Calculated properties

compound  symmetry  system  theory  remark  result
diamond cubic elemental silicon  Fd-3m  pair made of a N substitutional and a Ge substitutional, net spin 1 μB at charge 0 and 0 μB at charge -1  r²SCAN  such energies were too low in their lab check  vertical photoionization energy (electron release from charge -1) 0.41 eV; vertical emission energy if radiative (hole capture at charge -1) 0.37 eV
hafnium zirconate  Pc  substitutional Rh impurity at the Hf site, net spin 0 μB at charge -3 and 1 μB at charge -4, in a metastable form at charge -3  HSE06  it has rearranged away from the named sites; one charge is never the lowest (negative U); such energies were too low in their lab check  vertical photoionization energy (electron release from charge -4) 2.39 eV
rutile titanium(IV) oxide  P42/mnm  substitutional Ni impurity at the Ti site, net spin 2 μB at charge +2 and 1 μB at charge +1  HSE06  the same atoms are lower as another defect; the spin is unsure; one charge is never the lowest (negative U); depends on the cell's size; the host also self-traps holes; such energies were too low in their lab check  vertical photoionization energy (hole release from charge +2) 1.47 eV
α-aluminum(III) oxide  R-3c  Ta interstitial, net spin 2 μB at charge +1 and 1 μB at charge 0  HSE06  such energies were too low in their lab check  vertical photoionization energy (electron release from charge 0) 2.89 eV; vertical emission energy if radiative (hole capture at charge 0) 5.23 eV